| Compound | System | Theory | Remark | Lowest-formation-energy charge state with the Fermi level at the valence band edge of 4H-SiC [e] | Equilibrium defect charge with EF aligned to the bottom of the conduction band of 4H-SiC [e] |
|---|---|---|---|---|---|
| missing Si atom near the SiO2/4H-SiC(1-100) interface | at a depth of 2.1 Å in the 4H-SiC from interface 2, site bound to 4 C | HISS | one site in one model; shallow levels aren't counted; the defect moves or rebonds away from this site; includes a wider rearrangement of the stack | 2 | -3 |
| a C dangling bond (backed by three Si) with B in place of the C near the interface of Al2O3 on 4H-SiC(0001) | 1.1 Å into the 4H-SiC from interface 2, the C face, (000-1), of 4H-SiC against Al2O3 | TASK | one site in one model; shallow levels aren't counted | 1 | -2 |